Computed values

trigonal NiFe2 in P-3m1, biaxially strained by +2% in the (0001) plane, cell otherwise fixed; EAM (force field); strain energy: 9.029 meV atom⁻¹; average in-plane stress (σ_xx + σ_yy)/2 (tensile > 0): 5.936 GPa
orthorhombic Ti2ZrPb3O9 in Pmm2, (001)-plane biaxial strain: +0.8%; DFT (PBE) (remark: doubtful); cell length c: 4.553 Å